Simulation summary

Bi on Al's site in Al2SbAs [P-4m2] (an ordered alloy) was studied in hybrid DFT (HSE06), where its distance between Bi and its nearest neighbor As in the +2 charge state equals 2.72 Å, its Δr(Bi) from the lattice site, q = +2 equals 0.03 Å, its distance between Bi and its nearest neighbor As in the +1 charge state equals 2.80 Å, its Δr(Bi) from the lattice site, q = +1 equals 0.10 Å, its distance between Bi and its nearest neighbor As in the 0 charge state equals 2.85 Å and its Δr(Bi) from the lattice site, q = 0 equals 0.18 Å.